La$_4$AsTe$_3$ in Cmmm | r2SCAN+rVV10 | G-modulus 32 GPa | modulus of elasticity in tension 82 GPa
Ti$_3$Co$_2$Ga$_3$ in P4/mmm | r²SCAN | G-modulus 62 GPa | modulus of elasticity in tension 162 GPa
Ca3Ir in Pnma | r²SCAN | G-modulus 20 GPa | modulus of elasticity in tension 52 GPa
Tl$_2$HgCl$_8$ in C2/m | r2SCAN+rVV10 | G-modulus 6 GPa | modulus of elasticity in tension 16 GPa
Er$_2$SiBr$_2$ in P$\bar{3}$m1 | r2SCAN+rVV10 | G-modulus 18 GPa | modulus of elasticity in tension 45 GPa
HoPd2Al3 in P6/mmm | r²SCAN | G-modulus 73 GPa | modulus of elasticity in tension 184 GPa
TbDy in P-6m2 | r²SCAN | G-modulus 27 GPa | modulus of elasticity in tension 67 GPa
Hg$_{24}$Cd$_7$MoSe$_{32}$ in Cm | r2SCAN+rVV10 | G-modulus 11 GPa | modulus of elasticity in tension 29 GPa
NaGdO$_2$ in I4$_1$/amd | r²SCAN | G-modulus 56 GPa | modulus of elasticity in tension 141 GPa
Sc$_4$HgS$_2$ in Cmcm | r²SCAN | G-modulus 46 GPa | modulus of elasticity in tension 118 GPa
Gd$_2$RuCd in P4/mmm | r²SCAN | G-modulus 23 GPa | modulus of elasticity in tension 62 GPa
ScV3O9 in C2/c | r²SCAN | G-modulus 24 GPa | modulus of elasticity in tension 58 GPa
SrSn$_3$O$_4$ in P$\bar{6}$2c | r²SCAN | G-modulus 23 GPa | modulus of elasticity in tension 59 GPa
Sc$_2$Ti$_2$O$_7$ in C2/m | r2SCAN+U | G-modulus 52 GPa | modulus of elasticity in tension 138 GPa
Lu$_8$Y$_7$AlO$_{16}$(O$_2$)$_8$ in Cm | r²SCAN | G-modulus 48 GPa | modulus of elasticity in tension 131 GPa
Zr$_4$Cd$_2$O in C2/m | r²SCAN | G-modulus 47 GPa | modulus of elasticity in tension 125 GPa